Computed values

Crystal & Case & Theory & Remark & Mo 3d5/2 binding energy (referenced to the Fermi level, calibrated to one measured line) [eV] & Binding energy offset of the molybdenum 3d5/2 photoemission peak from the substrate's own peak [eV] \\
\hline
adsorbate-free Mo(110) & surface Mo atom (bonded to 10 Mo, and to I of the adsorbate; 0.1 Å above the adsorbate-free surface's top heavy atom; one of 3 alike) beside intact adsorbed EtI, adsorption density 0.89 nm⁻² & RPBE ΔSCF on r²SCAN+rVV10 geometries & its lab check passed, but had no case like this; at best metastable, as a reacted form is lower & 227.71 & -0.19 \\